Simulation summary

Q: What does rev-vdW-DF2 give for a bilayer of α-In2Se3-type In2S3 (fourfold side down) on α-In2Se3-type In2S3 (fourfold side up) midway between AcBbA BcCaB and AcBbA CaAbC stacking (under a vertical pressure of 1 GPa, sites lettered from the bottom, anions in capitals) (remark: not checked against measurements; a layer's own planes slip at some shifts, so it may keep its form only by symmetry)?
A: The energy (enthalpy) relative to AcBbA BcCaB stacking is 31.05 meV per unit cell and the interlayer spacing between the facing atomic planes is 2.917 Å.